Formula & Symmetry & Functional & Result \\
\hline
monoclinic K3AsF6Cl2 & C2/m, monoclinic & r²SCAN & energy spacing of the two uppermost valence bands 0.15 eV \\
V2MoAu & P4/mmm & r²SCAN & DOS at E_F with SOC 0.47 per eV per atom \\
monoclinic LZP & P2_1/c, monoclinic & HSE06 & computed smallest direct band-gap energy E_g,dir 6.29 eV; bandgap calculated with spin–orbit coupling (SOC) 6.29 eV \\
monoclinic C10H12Ag2N2O6S8 & P2_1/c, monoclinic & HSE06 & computed smallest direct band-gap energy E_g,dir 2.50 eV; bandgap calculated with spin–orbit coupling (SOC) 2.50 eV \\
Sr2Pd2Au & Immm & r²SCAN & hyperbolic bandwidth 0.00 eV; interband ε_2 averaged over 800–2500 nm 20 \\
tetragonal SnTaY & P4/nmm, tetragonal & r²SCAN & average Bader charge of Y 1.53 e; average Bader charge of Ta 0.24 e; average Bader charge of Sn -1.77 e \\
cubic Bi5AgSe8 & F-43m, cubic & r²SCAN+rVV10 & average Bader charge of Ag 0.40 e; average Bader charge of Bi 1.17 e; average Bader charge of Se -0.78 e \\
hexagonal MnTiAs & P-62m, hexagonal & r²SCAN & ρλ along the worst axis 24.2 ×10⁻¹⁶ Ω m²; spin polarization P of the electric current -37 % \\
Ta2Ni3Ir3 & Pmmm & r²SCAN & average Bader volume per Ta atom 11.8 Å³; average Bader volume per Ni atom 11.1 Å³; average Bader volume per Ir atom 17.2 Å³ \\
CoRuAl2 & P4/mmm & r²SCAN & electronic density of states at the Fermi level N(E_F) 0.40 per eV per atom \\
orthorhombic Ce2Na2Br7 & Imm2, orthorhombic & r²SCAN+U & average Bader volume per Na atom 10.8 Å³; average Bader volume per Ce atom 22.6 Å³; average Bader volume per Br atom 36.7 Å³ \\
tetragonal CuVTi2N & P4/mmm, tetragonal & r²SCAN & V/N 12.9 Å3/atom \\